DFT results

Formula & Space group & System & Theory & Result \\
\hline
potassium hexabromoselenate(IV) & P4/mnc & O replacing Br, Wyckoff position 4e at (0, 0, 0.24), chemical potentials fixed by the host's decomposition products & r2SCAN+rVV10 with HSE06 band edges & formation energy at the VBM for charge state +1 0.47 eV; formation energy at the VBM for charge state 0 0.70 eV; formation energy at the VBM for charge state -1 1.87 eV \\
MnFe4B2P & I4/mcm & (001) surface, ending in 2 Fe over MnB2 & r²SCAN & electron work function 4.09 eV \\
Sc2Mg2Ag2AuZn & P-4m2 & (100) surface, ending in ScMgAgZn over ScMgAgAu & r²SCAN & electron work function 3.85 eV \\
GaCaN(110) surface & P4/nmm & outermost layer GaCaN, subsurface GaCaN & r²SCAN & electron work function 3.35 eV \\
CaLa2O4 & Pnma & (101) surface, ending in LaO over Ca & r²SCAN & surface energy γ 1.05 J/m^2 \\
Pd5MnS(001) surface & P4/mmm & outermost layer half a plane of S, subsurface 2 Pd & r²SCAN & mean of the two principal surface stresses (tension positive) 1.3 N/m \\
niobium(IV) selenide & P-6m2 & - & r2SCAN+rVV10 & monolayer electron affinity 5.52 eV; net magnetic moment of the monolayer 1 μB per formula unit; layer thickness between outermost atomic planes 3.35 Å; lattice strain on going from bulk to free-standing monolayer 0.0 %; interlayer spacing in the crystal 7.04 Å; shortest interatomic distance between layers 3.70 Å \\
Al3InAs4 & P-43m & Sn replacing In, at the defect's most favorable μ limit & r2SCAN with HSE06 band edges & formation energy at the VBM for charge state +1 -0.92 eV; formation energy at the VBM for charge state 0 1.04 eV; formation energy at the VBM for charge state -1 3.23 eV \\